First-principles data

Calculations on TaTiSe4 [P-6m2] with PBE+D3(BJ) yield an E_form of -0.91 eV atom⁻¹.
With GGA-PBE, we obtain for Hg5Zn3S7Se [P3m1] (-1% biaxial strain in the (11-20) plane) a (11-20) out-of-plane strain of 1.134 %.
Calculations on NbSiC2 [R3m] with LDA (VWN) yield a DOS near EF (about ±0.2 eV) of 0.472 states/eV per atom and an average Fermi velocity of 3.338 10⁵ m/s.
With GGA-PBE, we obtain for PbSnSSe [Pmm2] a cell volume per atom of 28.2 Å³/atom.
With GGA-PBEsol, we obtain for copper a DOS near EF (about ±0.2 eV) of 0.298 states/eV per atom, an average Fermi velocity of 10.94 10⁵ m/s, a Voigt–Reuss–Hill shear modulus of 58.44 GPa, an E_Hill of 156.8 GPa, a c11 of 205.2 GPa and a c12 of 145.6 GPa. When Cu (Fm-3m) is measured, the shear modulus is 48 GPa (bulk), the Young's modulus is 117 GPa (fcc), the C11 is 170 GPa (fcc) and the C12 is 123 GPa (fcc, single crystal, 298 K).
Calculations on LuFe6GaGe5 [P-6m2] with GGA-PBE yield a unit-cell edge length a of 5.038 Å and a cell parameter along the c axis of 8.175 Å.
With GGA-PBEsol, we obtain for PbSi7C8 [P3m1] a cell volume per atom of 11.2 Å³/atom.
With PET-OMat-S (machine-learned potential), we obtain for GeSi5C6 [P31m] an E_form of -0.15 eV atom⁻¹.